Q: What does PBEsol give for rhombohedral Al2CS [R3m]?
A: The average electron effective mass is 0.32 m0.

Task: estimate the PBE result for orthorhombic MnSe [Pmc21] (uniaxial strain ∥ [100]: -1%).
Answer: magnetic moment 0.0 Bohr magnetons per atom

Task: estimate the PBE result for monoclinic Y4As3F3 [P2/m].
Answer: atomic volume 24 Å³ per atom

Q: What does SevenNet-0 (machine-learned potential) give for Sr2HfNbO6 [P4/mmm] (remark: without LO-TO splitting)?
A: The highest-frequency Γ mode without LO–TO splitting is 714 1/cm.